Calculated properties

Within HISS, CdHg5S4Te2 [P3m1, #156] (+3% uniaxial strain along [11-20], other dimensions held) is found to have a calculated bandgap of 0.0 eV.
Within optB88-vdW, ZrGeO4 [I41/amd] (+0.5% biaxial strain in the (001) plane) is found to have a calculated bandgap of 3.8 eV.
Al3B3As4Sb2 [P3m1] (+1.5% biaxial strain in the (0001) plane, other dimensions held) was studied in AM05, where its calculated bandgap equals 0.0 eV.
InB3N4 [Pm, #6] was studied in DFT-HSE06, where its calculated bandgap equals 1.4 eV.